r2SCAN+rVV10 predicts that a C atom (in C7H12NOZr; bonded to 3 H and N; one of 2 alike) of the adsorbed product of the step O-Zr(C5H5)(NMe2)2* + H2O → O-Zr(C5H5)(NMe2)(OH)* + HNMe2 (earlier: ZrCp(NMe2)3 binds at O-H and loses NMe2 as HNMe2) on low-cristobalite SiO2 (101) facet terminated by single silanols at 4.9/nm² (adsorption density 0.61 nm⁻²) (remark: the product may have lower forms) has a shortest C–H bond length of 1.09 Å, a distance from C to its farthest bonded H neighbor of 1.10 Å, a r(C-N) of 1.46 Å and a Δz above the uppermost heavy atom of the adsorbate-free surface of 2.7 Å.

r2SCAN predicts that N occupying the oxygen site in amorphous 5:1:6 In-Ga-Zn oxide (original O coordination: 2 Zn at 1.99 and 2.12 Å, 2 In at 2.05 and 2.31 Å, electron chemical potential at the CBM, referred to half a molecule each of N2 and O2) (remark: a learned potential made the glass; not checked against measurements, and a related check on crystals missed; one site in one model; in a larger cell the conduction band may take its electrons) has a charged-state formation energy (q = -1) of 4.66 eV.

r2SCAN+rVV10 predicts that bis(ethylcyclopentadienyl)ruthenium adsorbed on a full inhibitor layer of butanethiol (bound by BuSH + OH* → C4H9S* + H2O; 3.0 per nm²), less one molecule per cell, on hydroxylated (-111) surface of monoclinic ZrO2, with 4.5 bridging OH groups per nm² (in-plane cell area 1.33 nm²) (remark: not checked against measurements; includes a rearrangement of the surface) has an energy of molecular adsorption, with negative values meaning bound of -1.07 eV.

PW6B95-D3(BJ)//ωB97X-D3(BJ) (ωB97X-V for some structures) predicts that an intermediate in the gas-phase ligand-exchange reaction MoI4 + BH3 → MoHI3 + BH2I (total spin 1, having the pre-existing bonds as well as the new ones) (remark: not checked against measurements) has a ΔH_298 with respect to the isolated reactants of -87.3 kJ mol⁻¹.